Relaxed structures from a DFT study of PH3 adsorbed on fluorinated α-Al2O3(0001), with 5.1 terminal F and 5.1 bridging F per nm²

They can include metastable forms and reference structures, such as a clean host or a free molecule. Learned potentials proposed many of the starting structures, and made any amorphous part.

A slab (Al56F28H3O70P), relaxed in r2SCAN+rVV10 with the first 42 atoms held:
158
Lattice="12.5758 0 0 -6.2879 10.891 0 0 0 28" pbc="T T F"
F 8.126 1.446 5.001
F 3.639 3.002 5.001
F -0.848 4.56 5
F 7.23 6.113 5.001
F 2.74 7.672 5
F -1.755 9.225 5
F 6.331 10.783 5
Al 0.031 0.167 6.603
Al 8.114 1.724 6.604
Al 3.624 3.28 6.603
Al -0.867 4.836 6.604
Al 7.217 6.391 6.604
Al 2.726 7.947 6.604
Al -1.766 9.503 6.603
F 8.436 0.029 7.319
F 3.944 1.585 7.319
F -0.547 3.14 7.318
F 7.538 4.697 7.318
F 3.046 6.253 7.318
F -1.444 7.808 7.318
F 6.639 9.364 7.318
O 11.106 0.622 7.385
O 1.325 1.072 7.357
O 6.614 2.178 7.385
O 9.409 2.628 7.357
O 2.123 3.734 7.385
O 4.918 4.184 7.357
O -2.368 5.29 7.385
O 0.427 5.74 7.357
O 5.716 6.846 7.385
O -4.065 7.295 7.357
O 1.225 8.402 7.385
O 4.02 8.852 7.357
O -3.267 9.957 7.385
O -0.472 10.407 7.357
Al 5.508 1.033 8.221
Al 1.017 2.589 8.221
Al 9.102 4.145 8.221
Al 4.61 5.701 8.221
Al 0.118 7.257 8.221
Al -4.372 8.813 8.221
Al 3.712 10.369 8.221
Al 2.663 0.469 8.54
Al 10.746 2.024 8.543
Al 6.258 3.582 8.541
Al 1.764 5.139 8.542
Al -2.726 6.695 8.543
Al 5.355 8.248 8.545
Al 0.867 9.805 8.543
O 4.286 0.115 9.458
O 6.816 0.53 9.482
O 9.61 0.9 9.471
O -0.203 1.665 9.469
O 2.32 2.082 9.488
O 5.121 2.459 9.466
O 7.884 3.222 9.47
O 10.407 3.638 9.49
O 0.629 4.011 9.467
O 3.391 4.777 9.469
O 5.916 5.194 9.488
O 8.713 5.567 9.469
O -1.1 6.33 9.467
O 1.425 6.746 9.489
O 4.218 7.122 9.472
O 6.983 7.888 9.469
O -3.069 8.307 9.484
O -0.269 8.678 9.464
O 2.492 9.445 9.47
O 5.016 9.859 9.488
O -4.763 10.236 9.466
Al 0.012 0.007 10.292
Al 8.099 1.563 10.299
Al 3.609 3.121 10.29
Al -0.88 4.678 10.291
Al 7.202 6.234 10.295
Al 2.704 7.79 10.308
Al -1.779 9.35 10.293
Al 5.381 1.033 10.813
Al 0.886 2.584 10.817
Al 8.97 4.143 10.82
Al 4.475 5.699 10.821
Al -0.014 7.256 10.827
Al -4.501 8.808 10.82
Al 3.568 10.361 10.829
O 11.152 0.512 11.63
O 3.868 1.698 11.642
O 6.665 2.076 11.63
O -0.625 3.25 11.65
O 2.171 3.624 11.629
O -2.322 5.186 11.635
O 5.762 6.736 11.632
O -1.535 7.918 11.626
O 1.282 8.281 11.627
O -3.219 9.848 11.628
O -0.7 10.283 11.62
O 8.347 0.134 11.662
O 1.102 0.928 11.651
O 9.189 2.487 11.653
O 4.698 4.043 11.651
O 7.46 4.806 11.657
O 0.205 5.595 11.655
O 2.967 6.357 11.667
O 8.289 7.152 11.652
O 3.798 8.705 11.654
O 6.561 9.472 11.652
Al 2.74 0.562 12.563
Al 10.815 2.125 12.572
Al 6.323 3.68 12.581
Al 1.832 5.232 12.583
Al -2.646 6.808 12.578
Al 5.417 8.348 12.576
Al 0.899 9.884 12.616
Al 7.967 1.555 12.89
Al 3.487 3.112 12.88
Al -1.014 4.686 12.882
Al 7.071 6.232 12.887
Al 2.552 7.777 12.913
Al -1.887 9.339 12.889
Al 6.172 10.89 12.885
O 6.862 0.437 13.747
O 2.383 1.966 13.724
O 10.469 3.533 13.735
O 5.965 5.089 13.742
O -3.017 8.204 13.73
F -0.322 8.858 13.662
O 5.067 9.753 13.737
F 9.539 1.018 13.807
O -0.423 1.513 13.765
F 5.049 2.568 13.798
O 7.669 3.079 13.77
F 0.556 4.103 13.794
O 3.17 4.615 13.767
F 8.631 5.681 13.818
O -1.314 6.201 13.775
O 1.471 6.614 13.776
F 4.141 7.229 13.818
O 6.761 7.744 13.763
O 2.282 9.302 13.769
F -4.844 10.347 13.816
O -2.222 10.859 13.755
Al 5.356 0.863 14.52
Al 0.884 2.414 14.479
Al 8.963 3.993 14.495
Al 4.457 5.537 14.506
Al -4.517 8.654 14.502
Al 3.566 10.211 14.512
Al 0.009 6.899 14.734
F 0.057 8.043 15.94
F 5.308 1.171 16.121
F 0.899 2.703 16.093
F 9.055 4.276 16.107
F 4.397 5.776 16.122
F -4.523 8.88 16.119
F 3.583 10.498 16.118
P -0.253 5.381 16.737
H -0.899 4.139 16.819
H 0.886 5.15 17.527
H -1.036 6.14 17.622

A slab (Al56F28H3O70P), relaxed in r2SCAN+rVV10 with the first 42 atoms held:
158
Lattice="12.5758 0 0 -6.2879 10.891 0 0 0 28" pbc="T T F"
F 8.126 1.446 5.001
F 3.639 3.002 5.001
F -0.848 4.56 5
F 7.23 6.113 5.001
F 2.74 7.672 5
F -1.755 9.225 5
F 6.331 10.783 5
Al 0.031 0.167 6.603
Al 8.114 1.724 6.604
Al 3.624 3.28 6.603
Al -0.867 4.836 6.604
Al 7.217 6.391 6.604
Al 2.726 7.947 6.604
Al -1.766 9.503 6.603
F 8.436 0.029 7.319
F 3.944 1.585 7.319
F -0.547 3.14 7.318
F 7.538 4.697 7.318
F 3.046 6.253 7.318
F -1.444 7.808 7.318
F 6.639 9.364 7.318
O 11.106 0.622 7.385
O 1.325 1.072 7.357
O 6.614 2.178 7.385
O 9.409 2.628 7.357
O 2.123 3.734 7.385
O 4.918 4.184 7.357
O -2.368 5.29 7.385
O 0.427 5.74 7.357
O 5.716 6.846 7.385
O -4.065 7.295 7.357
O 1.225 8.402 7.385
O 4.02 8.852 7.357
O -3.267 9.957 7.385
O -0.472 10.407 7.357
Al 5.508 1.033 8.221
Al 1.017 2.589 8.221
Al 9.102 4.145 8.221
Al 4.61 5.701 8.221
Al 0.118 7.257 8.221
Al -4.372 8.813 8.221
Al 3.712 10.369 8.221
Al 2.661 0.469 8.544
Al 10.747 2.026 8.543
Al 6.257 3.581 8.54
Al 1.763 5.137 8.543
Al -2.726 6.694 8.542
Al 5.357 8.251 8.541
Al 0.868 9.806 8.544
O 4.289 0.108 9.47
O 6.813 0.527 9.486
O 9.611 0.898 9.464
O -0.201 1.667 9.466
O 2.322 2.079 9.486
O 5.119 2.455 9.466
O 7.878 3.227 9.459
O 10.409 3.642 9.481
O 0.627 4.012 9.469
O 3.391 4.777 9.468
O 5.913 5.194 9.488
O 8.712 5.571 9.467
O -1.1 6.335 9.469
O 1.424 6.75 9.491
O 4.221 7.123 9.467
O 6.984 7.889 9.469
O -3.067 8.305 9.489
O -0.269 8.679 9.47
O 2.494 9.442 9.468
O 5.018 9.857 9.487
O -4.764 10.234 9.471
Al 0.009 0.012 10.301
Al 8.102 1.572 10.296
Al 3.607 3.117 10.289
Al -0.885 4.675 10.297
Al 7.201 6.234 10.292
Al 2.713 7.79 10.293
Al -1.78 9.345 10.297
Al 5.385 1.026 10.821
Al 0.874 2.582 10.825
Al 8.97 4.147 10.814
Al 4.48 5.695 10.817
Al -0.013 7.255 10.821
Al -4.507 8.812 10.82
Al 3.58 10.368 10.827
O 8.351 0.133 11.636
O 11.169 0.51 11.612
O 3.868 1.691 11.649
O 6.665 2.066 11.63
O 9.18 2.505 11.618
O 2.169 3.621 11.625
O 4.697 4.039 11.65
O 7.457 4.811 11.646
O -2.321 5.188 11.628
O 5.761 6.739 11.631
O 1.274 8.294 11.64
O -3.219 9.846 11.633
O 1.106 0.927 11.652
O -0.636 3.247 11.659
O 0.205 5.597 11.65
O 2.969 6.359 11.651
O 8.288 7.157 11.655
O -1.524 7.917 11.658
O 3.797 8.707 11.657
O 6.561 9.472 11.664
O -0.691 10.261 11.655
Al 2.728 0.567 12.575
Al 10.781 2.11 12.607
Al 6.332 3.671 12.569
Al 1.828 5.231 12.568
Al -2.662 6.792 12.583
Al 5.421 8.356 12.582
Al 0.953 9.911 12.594
Al 12.439 0.012 12.897
Al 7.998 1.556 12.896
Al 3.48 3.107 12.878
Al -1.018 4.67 12.888
Al 7.071 6.226 12.882
Al 2.579 7.784 12.887
Al -1.906 9.343 12.889
F 9.582 1.083 13.647
O 6.869 0.42 13.734
O 2.376 1.972 13.733
O 10.454 3.551 13.745
O 5.968 5.08 13.733
O 1.48 6.633 13.734
O -3.02 8.204 13.746
O -0.411 1.528 13.766
F 5.043 2.567 13.807
O 7.661 3.079 13.757
F 0.554 4.127 13.809
O 3.162 4.617 13.756
F 8.635 5.683 13.8
O -1.317 6.192 13.765
F 4.149 7.213 13.801
O 6.754 7.734 13.768
F -0.348 8.788 13.819
O 2.286 9.278 13.8
O 5.059 9.761 13.761
F -4.84 10.347 13.814
O -2.217 10.855 13.764
Al 5.37 0.873 14.507
Al 0.876 2.435 14.506
Al 8.949 3.977 14.52
Al 4.458 5.517 14.479
Al -0.019 7.096 14.505
Al -4.53 8.657 14.497
Al 3.592 10.024 14.736
F 9.463 0.23 15.917
F 5.332 1.126 16.118
F 0.876 2.682 16.119
F 8.903 4.296 16.119
F 4.407 5.787 16.096
F 0.024 7.356 16.118
F -4.654 8.892 16.113
H 5.442 7.859 16.83
P 4.307 8.679 16.753
H 3.364 7.915 17.461
H 4.623 9.655 17.713

A slab (Al56F28H3O70P), relaxed in r2SCAN+rVV10 with the first 42 atoms held:
158
Lattice="12.5758 0 0 -6.2879 10.891 0 0 0 28" pbc="T T F"
F 8.126 1.446 5.001
F 3.639 3.002 5.001
F -0.848 4.56 5
F 7.23 6.113 5.001
F 2.74 7.672 5
F -1.755 9.225 5
F 6.331 10.783 5
Al 0.031 0.167 6.603
Al 8.114 1.724 6.604
Al 3.624 3.28 6.603
Al -0.867 4.836 6.604
Al 7.217 6.391 6.604
Al 2.726 7.947 6.604
Al -1.766 9.503 6.603
F 8.436 0.029 7.319
F 3.944 1.585 7.319
F -0.547 3.14 7.318
F 7.538 4.697 7.318
F 3.046 6.253 7.318
F -1.444 7.808 7.318
F 6.639 9.364 7.318
O 11.106 0.622 7.385
O 1.325 1.072 7.357
O 6.614 2.178 7.385
O 9.409 2.628 7.357
O 2.123 3.734 7.385
O 4.918 4.184 7.357
O -2.368 5.29 7.385
O 0.427 5.74 7.357
O 5.716 6.846 7.385
O -4.065 7.295 7.357
O 1.225 8.402 7.385
O 4.02 8.852 7.357
O -3.267 9.957 7.385
O -0.472 10.407 7.357
Al 5.508 1.033 8.221
Al 1.017 2.589 8.221
Al 9.102 4.145 8.221
Al 4.61 5.701 8.221
Al 0.118 7.257 8.221
Al -4.372 8.813 8.221
Al 3.712 10.369 8.221
Al 2.663 0.47 8.543
Al 10.748 2.025 8.539
Al 6.254 3.58 8.543
Al 1.766 5.138 8.541
Al -2.727 6.695 8.542
Al 5.359 8.251 8.543
Al 0.864 9.804 8.545
O 4.289 0.11 9.47
O 6.812 0.524 9.488
O 9.609 0.901 9.466
O -0.205 1.671 9.458
O 2.324 2.086 9.482
O 5.119 2.456 9.471
O 7.881 3.221 9.468
O 10.405 3.638 9.487
O 0.629 4.015 9.466
O 3.393 4.778 9.47
O 5.915 5.194 9.489
O 8.713 5.566 9.467
O -1.101 6.333 9.469
O 1.425 6.75 9.488
O 4.222 7.123 9.469
O 6.985 7.886 9.467
O -3.066 8.301 9.489
O -0.274 8.678 9.472
O 2.492 9.444 9.47
O 5.015 9.863 9.485
O -4.76 10.234 9.464
Al 0.018 0.015 10.293
Al 8.097 1.563 10.292
Al 3.608 3.119 10.299
Al -0.882 4.677 10.29
Al 7.204 6.234 10.291
Al 2.71 7.79 10.295
Al -1.787 9.346 10.308
Al 5.364 1.026 10.829
Al 0.889 2.589 10.813
Al 8.971 4.14 10.817
Al 4.479 5.699 10.82
Al -0.016 7.255 10.821
Al -4.506 8.812 10.827
Al 3.583 10.364 10.819
O 11.153 0.513 11.628
O 1.097 0.948 11.62
O 6.66 2.068 11.63
O -0.624 3.254 11.642
O 2.173 3.632 11.63
O 7.46 4.806 11.65
O -2.32 5.179 11.629
O 5.763 6.742 11.635
O 1.271 8.291 11.632
O 6.55 9.474 11.626
O -3.209 9.837 11.627
O 8.357 0.137 11.652
O 3.855 1.689 11.662
O 9.187 2.484 11.651
O 4.698 4.043 11.653
O 0.206 5.599 11.651
O 2.969 6.362 11.657
O 8.289 7.151 11.655
O -1.525 7.913 11.667
O 3.797 8.708 11.652
O -0.694 10.261 11.654
Al 2.696 0.549 12.616
Al 10.825 2.118 12.563
Al 6.323 3.681 12.572
Al 1.832 5.236 12.581
Al -2.659 6.788 12.583
Al 5.439 8.364 12.578
Al 0.925 9.904 12.576
Al 12.485 0.004 12.889
Al 7.969 1.555 12.885
Al 3.475 3.111 12.89
Al -1.004 4.668 12.88
Al 7.07 6.242 12.881
Al 2.58 7.788 12.887
Al -1.939 9.333 12.914
O 6.864 0.418 13.736
O 2.371 1.993 13.747
O 10.467 3.521 13.724
O 5.977 5.089 13.735
O 1.474 6.645 13.741
O 5.067 9.76 13.729
F -4.814 10.414 13.662
F 9.529 1.012 13.816
O -0.426 1.524 13.755
F 5.048 2.574 13.807
O 7.662 3.069 13.765
F 0.557 4.124 13.798
O 3.178 4.635 13.77
F 8.64 5.659 13.794
O -1.321 6.171 13.767
F 4.14 7.237 13.818
O 6.77 7.756 13.774
O -3.02 8.169 13.776
F -0.351 8.785 13.818
O 2.269 9.3 13.763
O -2.21 10.857 13.769
Al 5.362 0.876 14.511
Al 0.865 2.419 14.519
Al 8.969 3.97 14.479
Al 4.472 5.549 14.495
Al -0.034 7.093 14.506
Al 3.567 10.21 14.502
Al -4.482 8.453 14.735
F -4.431 9.598 15.94
F 5.38 1.164 16.118
F 0.816 2.728 16.12
F 8.983 4.26 16.093
F 4.564 5.832 16.106
F -0.094 7.332 16.122
F 3.561 10.436 16.119
P 7.817 6.931 16.735
H 7.17 5.69 16.807
H -3.631 6.704 17.54
H 7.02 7.69 17.608

A slab (Al56F28H3O70P), relaxed in r2SCAN+rVV10 with the first 42 atoms held:
158
Lattice="12.5758 0 0 -6.2879 10.891 0 0 0 28" pbc="T T F"
F 8.126 1.446 5.001
F 3.639 3.002 5.001
F -0.848 4.56 5
F 7.23 6.113 5.001
F 2.74 7.672 5
F -1.755 9.225 5
F 6.331 10.783 5
Al 0.031 0.167 6.603
Al 8.114 1.724 6.604
Al 3.624 3.28 6.603
Al -0.867 4.836 6.604
Al 7.217 6.391 6.604
Al 2.726 7.947 6.604
Al -1.766 9.503 6.603
F 8.436 0.029 7.319
F 3.944 1.585 7.319
F -0.547 3.14 7.318
F 7.538 4.697 7.318
F 3.046 6.253 7.318
F -1.444 7.808 7.318
F 6.639 9.364 7.318
O 11.106 0.622 7.385
O 1.325 1.072 7.357
O 6.614 2.178 7.385
O 9.409 2.628 7.357
O 2.123 3.734 7.385
O 4.918 4.184 7.357
O -2.368 5.29 7.385
O 0.427 5.74 7.357
O 5.716 6.846 7.385
O -4.065 7.295 7.357
O 1.225 8.402 7.385
O 4.02 8.852 7.357
O -3.267 9.957 7.385
O -0.472 10.407 7.357
Al 5.508 1.033 8.221
Al 1.017 2.589 8.221
Al 9.102 4.145 8.221
Al 4.61 5.701 8.221
Al 0.118 7.257 8.221
Al -4.372 8.813 8.221
Al 3.712 10.369 8.221
Al 2.662 0.471 8.541
Al 10.749 2.027 8.543
Al 6.254 3.581 8.544
Al 1.763 5.138 8.543
Al -2.726 6.693 8.54
Al 5.356 8.248 8.543
Al 0.868 9.805 8.542
O 4.289 0.11 9.469
O 6.814 0.526 9.489
O 9.612 0.9 9.47
O -0.201 1.662 9.468
O 2.323 2.077 9.487
O 5.117 2.455 9.471
O 7.883 3.22 9.47
O 10.406 3.639 9.486
O 0.628 4.01 9.464
O 3.392 4.779 9.466
O 5.915 5.191 9.486
O 8.712 5.567 9.466
O -1.105 6.339 9.459
O 1.426 6.754 9.482
O 4.22 7.124 9.469
O 6.984 7.888 9.468
O -3.069 8.306 9.488
O -0.27 8.683 9.467
O 2.494 9.446 9.469
O 5.017 9.862 9.491
O -4.761 10.234 9.467
Al 0.018 0.011 10.293
Al 8.101 1.566 10.297
Al 3.602 3.124 10.301
Al -0.881 4.683 10.296
Al 7.2 6.229 10.289
Al 2.708 7.787 10.297
Al -1.782 9.346 10.292
Al 5.374 1.033 10.82
Al 0.885 2.589 10.827
Al 8.977 4.137 10.821
Al 4.467 5.694 10.825
Al -0.013 7.258 10.814
Al -4.503 8.807 10.817
Al 3.58 10.367 10.821
O 11.155 0.515 11.64
O 6.662 2.067 11.633
O -0.632 3.244 11.636
O 2.186 3.622 11.612
O 7.461 4.802 11.649
O -2.318 5.178 11.63
O 0.198 5.616 11.618
O 5.762 6.733 11.625
O 8.29 7.151 11.65
O -1.526 7.923 11.646
O 1.272 8.3 11.629
O -3.221 9.85 11.631
O 8.357 0.138 11.658
O 1.103 0.928 11.657
O 3.866 1.693 11.664
O 9.19 2.481 11.655
O 4.699 4.039 11.651
O 2.957 6.359 11.659
O 3.798 8.709 11.651
O 6.562 9.471 11.65
O -0.695 10.269 11.655
Al 2.726 0.577 12.582
Al 10.834 2.131 12.594
Al 6.321 3.679 12.575
Al 1.798 5.222 12.607
Al -2.65 6.783 12.569
Al 5.421 8.343 12.568
Al 0.931 9.903 12.583
Al 12.46 0.004 12.887
Al 7.975 1.563 12.889
Al 3.456 3.123 12.897
Al -0.985 4.667 12.896
Al 7.073 6.218 12.878
Al 2.575 7.781 12.888
Al -1.912 9.338 12.882
F 0.599 4.195 13.647
O 6.861 0.424 13.747
O 10.462 3.531 13.734
O 5.969 5.084 13.733
O 1.471 6.662 13.745
O -3.015 8.192 13.733
O 5.073 9.745 13.734
F 9.533 1.009 13.819
O -0.408 1.499 13.8
O 2.364 1.982 13.761
F 5.042 2.567 13.814
O 7.664 3.076 13.764
O 3.182 4.64 13.766
F 8.636 5.678 13.807
O -1.322 6.19 13.757
F 4.147 7.239 13.809
O 6.755 7.728 13.756
F -0.348 8.795 13.8
O 2.276 9.303 13.766
F -4.834 10.324 13.8
O -2.229 10.846 13.767
Al 5.351 0.878 14.497
Al 8.963 3.985 14.507
Al 4.469 5.546 14.506
Al -0.033 7.088 14.52
Al -4.524 8.629 14.479
Al 3.574 10.207 14.505
Al 0.898 2.244 14.737
F 0.481 3.341 15.917
F 5.224 1.114 16.113
F 8.925 4.239 16.118
F 4.469 5.794 16.119
F -0.08 7.408 16.119
F -4.574 8.901 16.096
F 3.617 10.468 16.117
H 2.746 0.081 16.837
P 1.61 0.9 16.756
H 0.667 0.135 17.463
H 1.923 1.879 17.713
